Calculated properties

bare RuAl(110), surface Ru atom (bonded to H, 6 Al and 4 Ru, and to C and Ru of the adsorbate; 0.1 Å above the adsorbate-free surface's top heavy atom) beside intact adsorbed Ru(EtCp)2, coverage 1.00 per nm² by r2SCAN ΔSCF on r2SCAN+rVV10 geometries (remark: its lab check passed, but had no case like this; partly dissociated, with a bond stretched by over 18%; at best metastable, as a reacted form is lower) → Ru 3d5/2 relative binding energy (substrate line set to zero) 0.30 eV, initial-state Ru 3d5/2 chemical shift referenced to the substrate signal 0.40 eV, final-state component of the Ru 3d5/2 CLS (referenced to the substrate line) -0.10 eV